Br4 Ca1 Cl6 Cs4 Mg2 (space group Cmce) by DFT-r2SCAN => shear modulus μ 8 GPa, E-modulus 20 GPa
Ga2 N2 O1 Zn1 (space group P3m1) by DFT-r2SCAN => bulk modulus B 181 GPa
Mg1 N5 Ti4 (space group I4/m) by DFT-r2SCAN => mass per unit volume 5.00 g/cm³, decomposition energy (negative if stable) -2 meV atom⁻¹, E_coh per atom 6.25 eV atom⁻¹, density of states at the Fermi level 0.26 per eV per atom
Pt3 Rb4 S5 (space group R3̄) by DFT-r2SCAN => heat of formation -0.96 eV atom⁻¹